First-principles data

Task: estimate the r2SCAN result for Ta2WMo2Si3 (space group Ibam).
Answer: optical dielectric constant (real part, 633 nm) 0.83 and Im(ε) at 633 nm 24

Task: estimate the r2SCAN result for Zr4Ru7Si6 (space group Im-3m).
Answer: imaginary part of the interband dielectric function at 0.5 eV 44, imaginary part of the interband dielectric function at 0.75 eV 44, imaginary part of the interband dielectric function at 1 eV 21, imaginary part of the interband dielectric function at 1.25 eV 19, imaginary part of the interband dielectric function at 1.5 eV 17 and imaginary part of the interband dielectric function at 2 eV 33

Q: What does HSE06 give for Al1 Cr1 In2 Te6 (space group C2/c, no. 15)?
A: The calculated electronic band gap is 0.6 eV.

Q: What does r2SCAN+rVV10 give for Cr1 Cu2 Rb2 Te4 (space group C2/m, no. 12)?
A: The electronic DOS at the Fermi energy is 0.28 per eV per atom.